AcLiS$_{3}$Sr (space group P2$_{1}$/m) was studied in r2SCAN+rVV10 shifted to the HSE06 gap, where its energy at which direct absorption first reaches 1 per micrometre equals 3.52 eV, its theoretical energy difference ΔE (absorption onset minus band gap) equals 0.77 eV, its energy at which direct absorption first reaches 10 per micrometre equals 4.18 eV, its α$_{dir}$(589 nm) equals 0.00 per μm and its ideal solar cell efficiency η (thickness L = 0.5 μm, direct absorption) equals 1.8 %.
CrGdO$_{6}$S (space group P-31c) was studied in r2SCAN+U shifted to the HSE06 gap, where its energy at which direct absorption first reaches 1 per micrometre equals 4.69 eV, its theoretical energy difference ΔE (absorption onset minus band gap) equals 0.07 eV, its energy at which direct absorption first reaches 10 per micrometre equals 5.33 eV, its α$_{dir}$(589 nm) equals 0.00 per μm and its ideal solar cell efficiency η (thickness L = 0.5 μm, direct absorption) equals 0.0 %.
Within r2SCAN+rVV10 shifted to the HSE06 gap, C9H6N2O3 (space group P21/c) is found to have an energy at which direct absorption first reaches 1 per micrometre of 3.10 eV, a theoretical energy difference ΔE (absorption onset minus band gap) of 0.08 eV, an energy at which direct absorption first reaches 10 per micrometre of 3.43 eV, an α$_{dir}$(589 nm) of 0.00 per μm and an ideal solar cell efficiency η (thickness L = 0.5 μm, direct absorption) of 3.3 %.
Zr2ON2 (space group P1) was studied in r2SCAN shifted to the HSE06 gap, where its energy at which direct absorption first reaches 1 per micrometre equals 3.39 eV, its theoretical energy difference ΔE (absorption onset minus band gap) equals 0.45 eV, its energy at which direct absorption first reaches 10 per micrometre equals 3.95 eV, its α$_{dir}$(589 nm) equals 0.00 per μm and its ideal solar cell efficiency η (thickness L = 0.5 μm, direct absorption) equals 1.9 %.
CsH$_{2}$I (space group Pmmn) was studied in r2SCAN shifted to the HSE06 gap with spin–orbit coupling, where its energy at which direct absorption first reaches 1 per micrometre equals 5.17 eV, its theoretical energy difference ΔE (absorption onset minus band gap) equals 0.04 eV, its energy at which direct absorption first reaches 10 per micrometre equals 5.65 eV, its α$_{dir}$(589 nm) equals 0.00 per μm and its ideal solar cell efficiency η (thickness L = 0.5 μm, direct absorption) equals 0.0 %.
Within r2SCAN shifted to the HSE06 gap, BiCl$_{3}$O$_{3}$Sr$_{3}$ (space group Pnma) is found to have an energy at which direct absorption first reaches 1 per micrometre of 5.23 eV, a theoretical energy difference ΔE (absorption onset minus band gap) of 0.02 eV, an energy at which direct absorption first reaches 10 per micrometre of 5.25 eV, an α$_{dir}$(589 nm) of 0.00 per μm and an ideal solar cell efficiency η (thickness L = 0.5 μm, direct absorption) of 0.0 %.
ClF$_{2}$In (space group P4$_{2}$/mnm) was studied in r2SCAN shifted to the HSE06 gap, where its energy at which direct absorption first reaches 1 per micrometre equals 4.81 eV, its theoretical energy difference ΔE (absorption onset minus band gap) equals 0.52 eV, its energy at which direct absorption first reaches 10 per micrometre equals 6.39 eV, its α$_{dir}$(589 nm) equals 0.00 per μm and its ideal solar cell efficiency η (thickness L = 0.5 μm, direct absorption) equals 0.0 %.
DyGdI$_{2}$Se$_{2}$ (space group Pmm2) was studied in r2SCAN+rVV10 shifted to the HSE06 gap (remark: 4f levels left out), where its energy at which direct absorption first reaches 1 per micrometre equals 3.27 eV, its theoretical energy difference ΔE (absorption onset minus band gap) equals 0.22 eV, its energy at which direct absorption first reaches 10 per micrometre equals 3.52 eV, its α$_{dir}$(589 nm) equals 0.00 per μm and its ideal solar cell efficiency η (thickness L = 0.5 μm, direct absorption) equals 2.4 %.
O$_{3}$SrZr (space group R-3c) was studied in r2SCAN shifted to the HSE06 gap, where its energy at which direct absorption first reaches 1 per micrometre equals 5.52 eV, its theoretical energy difference ΔE (absorption onset minus band gap) equals 0.27 eV, its energy at which direct absorption first reaches 10 per micrometre equals 5.82 eV, its α$_{dir}$(589 nm) equals 0.00 per μm and its ideal solar cell efficiency η (thickness L = 0.5 μm, direct absorption) equals 0.0 %.
Ag$_{2}$F$_{8}$LuNa (space group I422) was studied in r2SCAN shifted to the HSE06 gap, where its energy at which direct absorption first reaches 1 per micrometre equals 3.20 eV, its theoretical energy difference ΔE (absorption onset minus band gap) equals 0.01 eV, its energy at which direct absorption first reaches 10 per micrometre equals 3.20 eV, its α$_{dir}$(589 nm) equals 0.00 per μm and its ideal solar cell efficiency η (thickness L = 0.5 μm, direct absorption) equals 1.4 %.
Within r2SCAN+rVV10 shifted to the HSE06 gap, C4H8N2OS (space group P21/c) is found to have an energy at which direct absorption first reaches 1 per micrometre of 4.33 eV, a theoretical energy difference ΔE (absorption onset minus band gap) of 0.24 eV, an energy at which direct absorption first reaches 10 per micrometre of 4.54 eV, an α$_{dir}$(589 nm) of 0.00 per μm and an ideal solar cell efficiency η (thickness L = 0.5 μm, direct absorption) of 0.0 %.
Ca$_{2}$Cl$_{2}$CuO$_{2}$ (space group I4/mmm) was studied in r2SCAN shifted to the HSE06 gap, where its energy at which direct absorption first reaches 1 per micrometre equals 3.74 eV, its theoretical energy difference ΔE (absorption onset minus band gap) equals 0.69 eV, its energy at which direct absorption first reaches 10 per micrometre equals 3.82 eV, its α$_{dir}$(589 nm) equals 0.00 per μm and its ideal solar cell efficiency η (thickness L = 0.5 μm, direct absorption) equals 0.3 %.
Within r2SCAN+rVV10 shifted to the HSE06 gap, Cl$_{2}$IIn (space group C2/m) is found to have an energy at which direct absorption first reaches 1 per micrometre of 3.72 eV, a theoretical energy difference ΔE (absorption onset minus band gap) of 0.35 eV, an energy at which direct absorption first reaches 10 per micrometre of 4.15 eV, an α$_{dir}$(589 nm) of 0.00 per μm and an ideal solar cell efficiency η (thickness L = 0.5 μm, direct absorption) of 0.5 %.
Co$_{4}$(C$_{2}$O$_{4}$)(PO$_{4}$)$_{2}$·2H$_{2}$O (space group P2$_{1}$/c) was studied in r2SCAN+U+rVV10 shifted to the HSE06 gap, where its energy at which direct absorption first reaches 1 per micrometre equals 4.38 eV, its theoretical energy difference ΔE (absorption onset minus band gap) equals 0.12 eV, its energy at which direct absorption first reaches 10 per micrometre equals 5.65 eV, its α$_{dir}$(589 nm) equals 0.00 per μm and its ideal solar cell efficiency η (thickness L = 0.5 μm, direct absorption) equals 0.0 %.
TlZn4Sb3O12 (space group R3) was studied in r2SCAN shifted to the HSE06 gap, where its energy at which direct absorption first reaches 1 per micrometre equals 3.99 eV, its theoretical energy difference ΔE (absorption onset minus band gap) equals 0.69 eV, its energy at which direct absorption first reaches 10 per micrometre equals 3.99 eV, its α$_{dir}$(589 nm) equals 0.00 per μm and its ideal solar cell efficiency η (thickness L = 0.5 μm, direct absorption) equals 0.0 %.
F$_{12}$MnSb$_{2}$ (space group P-1) was studied in r2SCAN+U+rVV10 shifted to the HSE06 gap, where its energy at which direct absorption first reaches 1 per micrometre equals 5.22 eV, its theoretical energy difference ΔE (absorption onset minus band gap) equals 0.58 eV, its energy at which direct absorption first reaches 10 per micrometre equals 5.76 eV, its α$_{dir}$(589 nm) equals 0.00 per μm and its ideal solar cell efficiency η (thickness L = 0.5 μm, direct absorption) equals 0.0 %.
Within r2SCAN+rVV10 shifted to the HSE06 gap, C14H14BrF3O2 (space group P-1) is found to have an energy at which direct absorption first reaches 1 per micrometre of 5.05 eV, a theoretical energy difference ΔE (absorption onset minus band gap) of 0.27 eV, an energy at which direct absorption first reaches 10 per micrometre of 5.31 eV, an α$_{dir}$(589 nm) of 0.00 per μm and an ideal solar cell efficiency η (thickness L = 0.5 μm, direct absorption) of 0.0 %.
F$_{8}$O$_{2}$ReSb (space group P2$_{1}$/c) was studied in r2SCAN+rVV10 shifted to the HSE06 gap, where its energy at which direct absorption first reaches 1 per micrometre equals 5.65 eV, its theoretical energy difference ΔE (absorption onset minus band gap) equals 0.02 eV, its energy at which direct absorption first reaches 10 per micrometre equals 5.78 eV, its α$_{dir}$(589 nm) equals 0.00 per μm and its ideal solar cell efficiency η (thickness L = 0.5 μm, direct absorption) equals 0.0 %.
Within r2SCAN+rVV10 shifted to the HSE06 gap, Br$_{6}$InMgSc (space group P312) is found to have an energy at which direct absorption first reaches 1 per micrometre of 3.24 eV, a theoretical energy difference ΔE (absorption onset minus band gap) of 0.21 eV, an energy at which direct absorption first reaches 10 per micrometre of 3.39 eV, an α$_{dir}$(589 nm) of 0.00 per μm and an ideal solar cell efficiency η (thickness L = 0.5 μm, direct absorption) of 2.5 %.
Within r2SCAN+rVV10 shifted to the HSE06 gap, C$_{12}$H$_{10}$N$_{4}$O$_{2}$ (space group P2$_{1}$/c) is found to have an energy at which direct absorption first reaches 1 per micrometre of 3.96 eV, a theoretical energy difference ΔE (absorption onset minus band gap) of 0.16 eV, an energy at which direct absorption first reaches 10 per micrometre of 4.08 eV, an α$_{dir}$(589 nm) of 0.00 per μm and an ideal solar cell efficiency η (thickness L = 0.5 μm, direct absorption) of 0.0 %.
LiCe3SiS7 (space group P63) was studied in r2SCAN shifted to the HSE06 gap, where its energy at which direct absorption first reaches 1 per micrometre equals 2.93 eV, its theoretical energy difference ΔE (absorption onset minus band gap) equals 0.19 eV, its energy at which direct absorption first reaches 10 per micrometre equals 4.50 eV, its α$_{dir}$(589 nm) equals 0.00 per μm and its ideal solar cell efficiency η (thickness L = 0.5 μm, direct absorption) equals 4.0 %.
Within r2SCAN+rVV10 shifted to the HSE06 gap, As$_{4}$AtFrO$_{6}$ (space group P6/mmm) is found to have an energy at which direct absorption first reaches 1 per micrometre of 3.74 eV, a theoretical energy difference ΔE (absorption onset minus band gap) of 0.54 eV, an energy at which direct absorption first reaches 10 per micrometre of 3.82 eV, an α$_{dir}$(589 nm) of 0.00 per μm and an ideal solar cell efficiency η (thickness L = 0.5 μm, direct absorption) of 0.3 %.
Within r2SCAN+rVV10 shifted to the HSE06 gap, C10H8Cl2O4 (space group P-1) is found to have an energy at which direct absorption first reaches 1 per micrometre of 4.38 eV, a theoretical energy difference ΔE (absorption onset minus band gap) of 0.02 eV, an energy at which direct absorption first reaches 10 per micrometre of 4.41 eV, an α$_{dir}$(589 nm) of 0.00 per μm and an ideal solar cell efficiency η (thickness L = 0.5 μm, direct absorption) of 0.0 %.
ordered Hg$_{0.5}$Zn$_{0.5}$CrO$_{4}$ (space group P-3m1) was studied in r2SCAN shifted to the HSE06 gap, where its energy at which direct absorption first reaches 1 per micrometre equals 3.34 eV, its theoretical energy difference ΔE (absorption onset minus band gap) equals 0.24 eV, its energy at which direct absorption first reaches 10 per micrometre equals 3.47 eV, its α$_{dir}$(589 nm) equals 0.00 per μm and its ideal solar cell efficiency η (thickness L = 0.5 μm, direct absorption) equals 1.9 %.